Simulation summary

Ca2SnBi4 (I4/mmm, tetragonal) by r2SCAN+rVV10 → calculated energy band gap 0.00 eV
Pd4Cu5B (C2/m, monoclinic) by r²SCAN → calculated energy band gap 0.00 eV